[EAM (force field)] Fe3Co2 (I4/mmm): volume per atom = 11 Å^3/atom
[PBEsol] Na2PdAs2 (Cmcm): volume per atom = 22 Å^3/atom
[PBE] TiTaRuCu (P4mm): formation energy from the elements = -0.2 eV per atom
[PBE+D3] Bi4O3S3 (C2): volume per atom = 21 Å^3/atom
[PBE] half-Heusler hafnium nickel tin: electron effective mass = 0.51 m0
[PBE] BiAl3O6 (R3): formation energy from the elements = -2.4 eV per atom
[r2SCAN] Zn4GeSi3N8 (P-4), +1.6% biaxial (110) strain at constant perpendicular cell length: electron effective mass = 0.28 m0
[MACE-MPA-0 (machine-learned potential)] LiRhNiBi (F-43m): Hill-averaged shear modulus G_H = 15.76 GPa, E_VRH = 44.94 GPa, single-crystal elastic constant C11 = 103.8 GPa, single-crystal elastic constant C12 = 100.0 GPa, single-crystal elastic constant C44 = 43.82 GPa, Poisson's ratio (Hill) = 0.426
[PBEsol+D3] Ca2ZnO2Cl2 (I4/mmm), under an applied pressure of 15 GPa: lowest zone-center optical phonon frequency (negative if imaginary) = 137.7 cm⁻¹
[PBEsol] SrBaRu2O6 (P4/mmm), -1.5% biaxial strain parallel to (001) (remark: doubtful): energy relative to the unstrained structure = 7.114 meV/atom
[PBE+D3(BJ)] PbHgSeTe (P6_3mc), +1.6% biaxial strain parallel to (0001): lattice parameter a = 4.466 Å, length of lattice vector c = 16.58 Å, ρ_calc = 7.126 g/cm3, ⟨d_NN⟩ = 2.825 Å, shortest bond length from Se to its first coordination sphere = 2.623 Å, longest center-to-vertex distance in the Se coordination polyhedron = 2.623 Å
[PBE] In2Al2P3As (R3m), -2.4% biaxial strain parallel to (0001): direction-averaged hole mass m_h (harmonic mean) = 0.229 m0, energy relative to the unstrained structure = 13.30 meV/atom, average in-plane normal stress (+ tensile, − compressive) = -3.764 GPa